Computed values

We ran r2SCAN+rVV10//rev-vdW-DF2 on F–H bond cleavage in adsorbed HF, leaving F* and H*, on CoSi2(111) with Si termination (remark: not checked against measurements) and found that its ΔE of reaction with adsorbates at infinite separation is -1.48 eV.
When the reaction SiH2Cl* → SiH2* + Cl* (decomposition of an adsorbed fragment; the group's Cl moves to a surface Si atom that is three or more bonds from its site, and its Si atom bonds to a surface Ge atom that is two bonds from its site) at the two atoms of one dimer (Si-SiH2Cl and Si-Cl) on otherwise clean Si0.5Ge0.5(001)-(2×1) coherently strained to Si (−2.0% strain) (2.36 nm² surface cell) is calculated with r2SCAN+rVV10 (remark: not checked against measurements; one random arrangement of the alloy; the reference surface relaxed to a lower form), the reaction energy for forming the product at the most favorable site found is -0.55 eV.
When the reaction MoCp2H2 → C10H11Mo* + H* (by C-H scission; MoCp2H2 = bis(cyclopentadienyl)dihydridomolybdenum) at a full inhibitor layer of acetic acid (bound by AcOH → C2H3O2* + ½ H2; 7.4 per nm²), less one molecule per cell, on bare W(110) surface (1.48 nm² supercell) is calculated with rev-vdW-DF2//r2SCAN+rVV10 (remark: not checked against measurements; a product has no bond to the surface, and might desorb), the ΔE, separated reactants → adsorbed products is 1.34 eV.
When dissociation of adsorbed PF2 into PF* and F* on Si-terminated Mo3Si(110) is calculated with optB88-vdW//rev-vdW-DF2 (remark: not checked against measurements), the ΔE of reaction with adsorbates at infinite separation is -0.71 eV.
We ran rev-vdW-DF2 on splitting of chemisorbed Mo(CO) into a molybdenum adatom and adsorbed CO on Mo(110) (remark: this method puts whole depositions too far uphill) and found that its ΔE of reaction with adsorbates at infinite separation is 0.20 eV.
We ran r2SCAN+rVV10//rev-vdW-DF2 on O2_ads → 2 O_ads on Ru(0001) (C2H5 precoverage = 5.9 nm⁻²) (surface cell area 1.02 nm²) (remark: not checked against measurements; an adsorbed state may be short-lived) and found that its ΔE of reaction with adsorbates at infinite separation is -4.22 eV.
We ran r2SCAN+rVV10//rev-vdW-DF2 on the CHNH* → HCN* + H* step on the Si-terminated PtSi(011) slab (axes b < a < c) (remark: not checked against measurements) and found that its ΔE of reaction with adsorbates at infinite separation is -0.11 eV.
When the reaction HexSH → C6H13S* + H* (by S-H scission; HexSH = hexanethiol) on bare Cu(111) surface (0.88 nm² supercell) is calculated with optB88-vdW//r2SCAN+rVV10 (remark: not checked against measurements), the reaction energy from the separated reactants to the adsorbed products, with the surface annealed is -1.67 eV.
We ran HSE06-D3(BJ)//r2SCAN+rVV10 on the reaction H* + H* → H2(g) (recombinative desorption) at two bonded surface atoms (Ga-H and N-H) on (10-10)-oriented GaN with an otherwise clean surface and −3.0% in-plane biaxial strain (1.24 nm² surface cell) (remark: not checked against measurements) and found that its energy of reaction to the separated products is 2.10 eV, its energy change of reaction up to the adsorbed products is 1.89 eV and its product desorption energy is 0.22 eV.
When the reaction MoO2Cl2 → MoOCl2* + O* at a full inhibitor layer of pyridine (bound by pyridine → C5H4N* + H*; 3.8 per nm²) on clean C54-TiSi2(001) (1.57 nm² supercell) is calculated with optB88-vdW//r2SCAN+rVV10 (remark: not checked against measurements; the slab has a lower form), the ΔE, separated reactants → adsorbed products is -1.99 eV.
We ran optB88-vdW//rev-vdW-DF2 on the reaction W(CH2)* → W* + CH2* on Si-terminated tetragonal WSi2(112) (remark: this method puts whole depositions too far uphill; the surface itself rearranges) and found that its ΔE of reaction with adsorbates at infinite separation is 0.43 eV.
When the reaction Al(CH3)* + H* → Al* + CH4* on Al/Rh-terminated RhAl(110) is calculated with r2SCAN+rVV10//rev-vdW-DF2 (remark: this method puts whole depositions too far uphill), the ΔE of reaction with adsorbates at infinite separation is 0.91 eV.
When the reaction Mo(CO)6 → Mo(CO)5* + CO (neutral ligand's displacement) on hydroxylated monoclinic HfO2(-111), with 2.3 terminal OH and 2.3 bridging OH per nm² (1.31 nm² cell) is calculated with RPBE//r2SCAN+rVV10 (remark: not checked against measurements), the reaction energy with both reactants and products at infinite separation is 1.57 eV, the product-complex energy relative to the separated reactants (products adsorbed, not yet desorbed) is 1.78 eV and the product desorption energy is -0.21 eV.
When COOH* dissociation to CO2* + H* at the (0001) surface of cobalt is calculated with rev-vdW-DF2 (remark: not checked against measurements), the ΔE of reaction with adsorbates at infinite separation is -0.15 eV.
When the reaction O-H* + HfCp2Cl2 → O-Hf(C5H5)2Cl* + HCl (HfCp2Cl2 = dichlorobis(cyclopentadienyl)hafnium) at a full inhibitor layer of acetic acid (bound by AcOH + OH* → C2H3O2* + H2O; 3.4 per nm²) on amorphous SiO2 with 4.1 OH per nm² (1.45 nm² cell) is calculated with optB88-vdW//r2SCAN+rVV10 (remark: not checked against measurements; a spectator ligand has slipped on or left its metal; one patch of a glass that a learned potential made; the slab has a lower form), the ΔE, separated reactants → adsorbed products is 0.68 eV and the reaction energy to the fully separated products, referenced to the separated reactants is 1.06 eV.
When the etch step (*Si)2(*SiF)SiF + HF(g) → (*Si)(*SiF)SiF2 + *SiH (HF breaking the Si-Si back bond; doped with P; P in place of a subsurface Si, two bonds from the site) on F-terminated Si(100)-(2×1) (one F per dimer atom) (1.18 nm² surface cell) is calculated with rev-vdW-DF2//r2SCAN+rVV10 (remark: not checked against measurements; a state is metallic, and so sensitive to the k-mesh; for very heavy doping, and the dopant's effect is uncertain by about 0.1 eV), the relative energy of the product (separated reactants = 0) is -0.50 eV.
When the reaction MoO2(NH2)Cl* → MoO2(NH2)* + Cl* on Mo/N-terminated β-Mo2N(001) is calculated with rev-vdW-DF2 (remark: this method puts whole depositions too far uphill), the ΔE of reaction with adsorbates at infinite separation is 0.45 eV.
We ran optB88-vdW//rev-vdW-DF2 on dissociation of adsorbed SiCl3N(CH3)2 into SiCl2N(CH3)2* and Cl* on Si-terminated t-MoSi2(112) (tetragonal) (remark: not checked against measurements) and found that its ΔE of reaction with adsorbates at infinite separation is -1.33 eV.
We ran rev-vdW-DF2 on CHOH* → CH* + OH* on the N-terminated ε-TaN(10-11) surface (remark: not checked against measurements) and found that its ΔE of reaction with adsorbates at infinite separation is -2.33 eV.
We ran r2SCAN+rVV10 on the reaction O-ZnEt* + O3 → O-Zn(CH2CH2-OOOH)* (oxidant's insertion; following O-H* + ZnEt2 → O-ZnEt* + C2H6; the grafted Zn is bonded to one O and one OH of the surface) on hydroxylated wurtzite ZnO(0001) with 5.6×10¹⁴ cm⁻² bridging OH groups (1.08 nm² surface cell) (remark: not checked against measurements; the polar slab has an unscreened field) and found that its product energy referenced to the separated reactants is -2.38 eV and its reaction energy at the most stable site found, from separated reactants to product is -2.93 eV.
When dissociation of adsorbed AlCl3 into AlCl2* and Cl* on Al-terminated Al3Ta(110) is calculated with r2SCAN+rVV10//rev-vdW-DF2 (remark: this method puts whole depositions too far uphill), the ΔE of reaction with adsorbates at infinite separation is 0.56 eV.
We ran r2SCAN+rVV10//rev-vdW-DF2 on the reaction hfac* + O* → CF3C(O)CC(CF3)O* + OH* on Rh(211) (hfac: hexafluoroacetylacetonate) (remark: not checked against measurements; the slab's lower magnetic state isn't used) and found that its ΔE of reaction with adsorbates at infinite separation is 0.08 eV.
We ran optB88-vdW//rev-vdW-DF2 on Al(Me-amd)(C2H5)(a) → Al(C2H5)(a) + Me-amd(a) over IrAl(110) with Al/Ir termination (Me-amd: N,N'-dimethylacetamidinate) (remark: this method puts whole depositions too far uphill) and found that its ΔE of reaction with adsorbates at infinite separation is 0.09 eV.
We ran r2SCAN+rVV10//rev-vdW-DF2 on Ti(cyclo[CCHCHCHCHCH])* → Ti* + cyclo[CCHCHCHCHCH]* on Al-terminated Al3Ti(110) (remark: this method puts whole depositions too far uphill; may include the slab's own magnetism) and found that its ΔE of reaction with adsorbates at infinite separation is 1.59 eV.
We ran rev-vdW-DF2 on the reaction Ir(EtCp)(chd)* + O* → Ir(cyclo[C(CHCH3)CHCHCHCH])(chd)* + OH* on Ir(111) (chd: 1,3-cyclohexadiene) (remark: this method puts whole depositions too far uphill) and found that its ΔE of reaction with adsorbates at infinite separation is -2.73 eV.
When dissociation of adsorbed CHNH into CNH* and H* on Si-terminated NbSi2(10-12) is calculated with RPBE//rev-vdW-DF2 (remark: not checked against measurements), the ΔE of reaction with adsorbates at infinite separation is -0.04 eV.
We ran r2SCAN+rVV10 on the reaction iPrOH → OiPr* + H* (by O-H scission, with the H going to the surface's N; iPrOH = isopropanol) on clean TiN(100) (1.16 nm² supercell) (remark: not checked against measurements; its electronic state is in doubt) and found that its ΔE, separated reactants → adsorbed products is -0.88 eV.